Simulation summary

At the rSCAN level, CsRb2ScF6 [#225] shows a computed band gap of 6.5 eV.
According to HSE06, the (100) surface of SrCaGe [P4/nmm] (12.2 Å film) has a computed band gap of 0.4 eV.
According to HISS, PbSnS2 [#14] has a computed band gap of 1.7 eV. In the lab, PbSnS2 (Pnma) shows an optical gap of 1.05 eV.
At the r2SCAN level, a LaNiAu2(110) slab [#63] (11.5 Å thick layer) shows a computed band gap of 0.0 eV.